Simulation summary

| formula | space group | case | theory | remark | result |
|---|---|---|---|---|---|
| orthorhombic PtCuF₄ | Immm | - | r²SCAN | - | density of electronic states g(E) within roughly 0.2 eV on either side of the Fermi level 0.257 states/eV per atom; spin polarisation in the vicinity of the Fermi level -81.72 %; highest spin moment of any atom 0.573 Bohr magnetons |
| monoclinic W₂S₃ | P2₁/m | - | rSCAN | - | density of electronic states g(E) within roughly 0.2 eV on either side of the Fermi level 0.314 states/eV per atom |
| monoclinic TiSnSSe₃ | Cm | - | MVS | - | density of electronic states g(E) within roughly 0.2 eV on either side of the Fermi level 0.158 states/eV per atom |
| L12 TiPd3 | Pm-3m | -2.4% biaxial strain in the (111) plane | LDA | doubtful: the average over energy may be far from the value at the Fermi level itself, and can even change the other way | density of electronic states g(E) within roughly 0.2 eV on either side of the Fermi level 0.495 states/eV per atom; average Fermi velocity 2.302 10⁵ m/s |